Calculated properties

bixbyite In2O3, Vac_O–N_O center, M_tot = 0 μ_B at q = +3, M_tot = 1 μ_B at q = +2, metastable state at q = +2 | DD-r2SCAN (remark: one charge is never the lowest (negative U); the pair isn't bound at some charges; the host also self-traps holes; such values missed their lab check) | spectral width of the emission at T = 0 K (h⁺ capture, initial q = +2): 0.41 eV
alpha-Al2O3 (R-3c), interstitial Ta, net spin 1 μB at charge +2 and 2 μB at charge +1 | DD-r2SCAN (remark: one charge is never the lowest (negative U); such values missed their lab check) | emission linewidth at 0 K for electron capture by the +2 charge state: 0.69 eV | spectral width of the emission at T = 0 K (h⁺ capture, initial q = +1): 0.69 eV
monoclinic ZrO2, Bi_Zr, N↑ − N↓ equivalent to 0 μB at q = +1 and 1 μB at q = 0 | HISS (remark: one charge is never the lowest (negative U); such values missed their lab check) | emission linewidth at 0 K for electron capture by the +1 charge state: 0.69 eV
zinc blende ZnTe, Ge_Zn, N↑ − N↓ equivalent to 0 μB at q = +2 and 1 μB at q = +1 | DD-r2SCAN (remark: such values missed their lab check) | emission linewidth at 0 K for electron capture by the +2 charge state: 0.18 eV | spectral width of the emission at T = 0 K (h⁺ capture, initial q = +1): 0.16 eV
hexagonal La2O3, C_O, M_tot = 1 μ_B at q = +5, M_tot = 0 μ_B at q = +4, metastable state at q = +4 | HISS (remark: one charge is never the lowest (negative U); an unsure charge correction; the host also self-traps holes; such values missed their lab check) | spectral width of the emission at T = 0 K (h⁺ capture, initial q = +4): 0.65 eV
alpha-quartz SiO2, F_i–N_O center, N↑ − N↓ equivalent to 1 μB at q = +1 and 0 μB at q = 0 | HSE06 hybrid DFT (remark: such values missed their lab check) | emission linewidth at 0 K for electron capture by the +1 charge state: 0.77 eV
wurtzite GaN (P63mc), As on N's site next to interstitial N, net spin 1 μB at charge 0 and 0 μB at charge -1 | DD-r2SCAN (remark: the pair isn't bound at some charges; such values missed their lab check) | spectral width of the emission at T = 0 K (h⁺ capture, initial q = -1): 0.38 eV
cubic Y2O3, Sb_Y, 6-fold O-coordinated Y site, mean distance 2.28 Å, total magnetic moment 0 μB for q = 0 and 1 μB for q = -1, metastable configuration for q = -1 | r2SCAN meta-GGA (remark: one charge is never the lowest (negative U); the host also self-traps holes; such values missed their lab check) | spectral width of the emission at T = 0 K (h⁺ capture, initial q = -1): 0.47 eV
zinc-blende ZnSe (F-43m), Sn on Zn's site, net spin 0 μB at charge +2 and 1 μB at charge +1 | DD-r2SCAN (remark: such values missed their lab check) | emission linewidth at 0 K for electron capture by the +2 charge state: 0.27 eV | spectral width of the emission at T = 0 K (h⁺ capture, initial q = +1): 0.24 eV
Si-I, Pt_Si–As_Si center, N↑ − N↓ equivalent to 1 μB at q = 0 and 2 μB at q = -1 | HSE06 hybrid DFT (remark: the spin is unsure; such values missed their lab check) | spectral width of the emission at T = 0 K (h⁺ capture, initial q = -1): 0.12 eV
zinc blende GaP (F-43m), Vac_Ga, N↑ − N↓ equivalent to 1 μB at q = -2 and 0 μB at q = -3 | HISS (remark: such values missed their lab check) | emission linewidth at 0 K for electron capture by the -2 charge state: 0.20 eV | spectral width of the emission at T = 0 K (h⁺ capture, initial q = -3): 0.16 eV
4H-SiC, Vac_C–O_C center, at the h site of C and the k site of C, spin moment 1 μB in charge state +3 and 0 μB in charge state +2 | DD-r2SCAN (remark: one charge is never the lowest (negative U); the pair isn't bound at some charges; such values missed their lab check) | emission linewidth at 0 K for electron capture by the +3 charge state: 0.43 eV